First-principles data

Task: estimate the r2SCAN meta-GGA result for orthorhombic Na₃VO₄ (Pmn2₁).
Answer: calculated density 2.60 g/cc, decomposition energy ΔEd (compound minus competing phases) -82 meV per atom and crystal binding energy relative to isolated atoms 4.75 eV atom⁻¹
Measurements on Na3VO4 (cubic) find a density of 2.722 g/cm³.

Q: What does r2SCAN meta-GGA give for H|Si1Ge2Si1|CH3 at +1.9% strain with 21×10¹² electrons per cm²?
A: The Stark contribution to the band-gap shift is -19 meV, the VG is 2.63 V and the capacitance equivalent thickness is 1.73 nm.

Task: estimate the r2SCAN+rVV10 result for monoclinic BiCuO₂ (C2/c).
Answer: calculated density 7.42 g/cc, decomposition energy ΔEd (compound minus competing phases) 142 meV per atom and crystal binding energy relative to isolated atoms 4.02 eV atom⁻¹

Q: What does r2SCAN+rVV10 give for Ba2Ca(O2)3 (C2/m)?
A: The V/N is 14.8 Å³/atom.

Q: What does RPBE harmonic vibrations give for Rh/Ru/Ir(111) at −0.2% strain, 50 °C?
A: The ν(M–CO) of atop CO is 473 cm-1.

Task: estimate the GGA-PBE result for a polycrystal of Cu + 0.11% Zr with 120 nm grains separated by Σ5(310) boundaries.
Answer: Ea of the host metal in the covered GB 1.36 eV and energy change upon segregation ΔE_seg -1.80 eV

Q: What does r2SCAN+rVV10 give for cubic SrRhGa (P2₁3)?
A: The calculated density is 6.04 g/cc, the decomposition energy ΔEd (compound minus competing phases) is 115 meV per atom, the crystal binding energy relative to isolated atoms is 4.17 eV atom⁻¹ and the density of states at the Fermi level is 0.46 per eV per atom.

Q: What does r2SCAN meta-GGA give for tetragonal Ta₄N₅ (I4/m)?
A: The area-weighted mean surface energy from the Wulff construction is 1.60 J/m², the area fraction of the dominant facet family in the Wulff shape is 60 %, the degree of flatness of the equilibrium particle shape is 1.02, the Wulff shape elongation is 1, the Wulff shape sphericity Ψ is 0.83 and the formation energy of a 5-nanometer particle is -1.108 eV atom⁻¹.